Simulation summary

At the HSE level, Lu on Hf's site in HfO2 [Pca21] (charge 0, spin 1/2, about C1 symmetry, nucleus: Hf with 7 O at 2.05 to 2.20 Å, 3.17 Å from the atom with the most spin) (remark: a lower, rearranged state exists; the defect's images may have set the spin's place; the electron may be partly the host's own; the isotropic part lacks core polarization) shows a ¹⁷⁷Hf principal hyperfine coupling constant (smallest in magnitude) of -7.67 MHz, a ¹⁷⁷Hf principal hyperfine coupling constant (middle by magnitude) of -8.00 MHz and a largest-magnitude principal value of the ¹⁷⁷Hf hyperfine tensor of -8.60 MHz.